Formula  Space group  System  Method  Remark  Result
AgC2S2O6F6  No. 2  -  rev-vdW-DF2  -  calculated band gap Eg 0.00 eV
C20H10N4S2  P-1  at 3 GPa  B3LYP  -  calculated band gap Eg 1.36 eV
CdPb3Se4  No. 38  -  r2SCAN+rVV10  -  enthalpy of formation -0.59 eV atom⁻¹
Ga2Si2O7  No. 12  -2.4% uniaxial strain parallel to [001]  DFT-HSE06  -  calculated band gap Eg 5.67 eV
BiMg2KRbSb  No. 39  -  DFT-HSE06  -  atomic volume 34.1 A^3/atom
Y5ScIr3Pd3  Imm2  -  DFT-PBEsol  without LO-TO splitting  highest phonon wavenumber at q = 0 (without LO–TO splitting) 230 cm^-1
Al3InN3As  No. 156  -  DFT-r2SCAN  -  N(E) within ~0.2 eV of EF 0.109 states/eV per atom
AgAu  No. 129  -  HSEsol  -  N(E) within ~0.2 eV of EF 0.243 states/eV per atom
NiBa4AsO8  No. 65  -  SevenNet-0 (machine-learned potential)  -  atomic volume 15.8 A^3/atom
Al4PtSc2Si2  No. 139  -  DFT-r2SCAN  -  atomic volume 17.5 A^3/atom
BiInLi2Br6  No. 148  -  MACE-MPA-0 (machine-learned potential)  -  atomic volume 34.4 A^3/atom
Li4CaAs2  No. 166  -  SevenNet-0 (machine-learned potential)  without LO-TO splitting  highest phonon wavenumber at q = 0 (without LO–TO splitting) 376 cm^-1
Ta4RuAu  P4/mmm  -  DFT-r2SCAN  -  atomic volume 17.3 A^3/atom
C5H6N2Se4  No. 2  at 6 GPa  HSE06+D3(BJ)  -  calculated band gap Eg 0.00 eV
Ti2V2C3  C2/m  -0.75% biaxial strain in the (001) plane  DFT-r2SCAN  -  calculated band gap Eg 0.00 eV
VTiO4  No. 109  -1% uniaxial strain parallel to [100]  DFT-r2SCAN  doubtful: the reference from which the result counts may be unsound  ΔE vs. the undeformed cell -0.991 meV per atom